Computed values

Ta3FeS6 (P6322); AM05; N(E) within ~0.4 eV of EF 0.383 states/eV per atom; electron spin polarization in an energy window around EF 1.09 %; maximum atom-resolved spin moment 0.283 μ_B
InCrBr3 (P21/c), -1% biaxial strain parallel to (001); LDA; maximum atom-resolved spin moment 4.056 μ_B
SbB2As3 (P-6m2), +1% biaxial strain parallel to (0001); PBE+D3(BJ) (remark: doubtful: the k-mesh, or the interpolation on it, may be too coarse); mean nearest-neighbour (NN) spacing 2.213 Å; minimum first-shell coordination distance d_min of Sb 2.625 Å; longest Sb–neighbour distance in the first coordination sphere 2.625 Å
CrTiN2 (P4/mmm); MACE-MPA-0 (machine-learned potential); C44 67.50 GPa; VRH Poisson's ratio 0.318; longitudinal sound velocity vl (polycrystalline) 7.356 km/s; polycrystalline transverse sound velocity 3.803 km/s; elastic Debye temperature θD 613.5 K
CaCl2 (Fm-3m); PBEsol; VRH shear modulus G 14.93 GPa; E_VRH 40.22 GPa; C11 94.73 GPa; C12 18.10 GPa; C44 6.97 GPa
Mg2Sn2STe3 (Pmmm); PET-MAD-S 1.6 (machine-learned potential) (remark: without LO-TO splitting); ω_max(Γ) 238 cm^-1
ScCN (C2/m); PBEsol; computed Eg (direct) 0.949 eV
Mg5HgSe2Te4 (P3m1); PBEsol; E_f -0.81 eV atom⁻¹